First-principles data

Compound  System  Theory  Remark  Core-level Pt 4f7/2 binding energy (from the Fermi level, calibrated to one measured line) [eV]  Core-level Pt 4f7/2 binding-energy shift (relative to the substrate's own line) [eV]
pristine Pt(111)  surface Pt atom (bonded to 9 Pt, and to C of the adsorbate; 0.1 Å above the adsorbate-free surface's top heavy atom; one of 3 alike) beside the adsorbed product of the step Pt(MeCp)Me3 → C9H15Pt* + H* (Pt(MeCp)Me3 dissociates at a C-H bond of the ring's methyl), at a coverage of 0.94/nm²  RPBE ΔSCF on r2SCAN+rVV10 geometries  its lab check passed, but had no case like this; the program warned about the relaxation's electronic state; the product may have lower forms  71.04  -0.02